Simulation summary

Formula  Space group  System  Theory  Result
Ti2FeCo2  Immm  uniaxial strain ε = +2% along [001]  DFT-PBEsol  a-axis length 3.827 Å; b 4.687 Å; c-axis lattice parameter 7.163 Å; mass per unit volume 6.964 g/cm³; mean nearest-neighbour distance 2.327 Å; shortest Fe nearest-neighbour distance 2.278 Å
Cs2NaLi2Br5  C2/m  -  DFT-PBEsol  a-axis length 15.51 Å; b 4.424 Å; c-axis lattice parameter 10.25 Å; mass per unit volume 3.689 g/cm³; mean nearest-neighbour distance 2.778 Å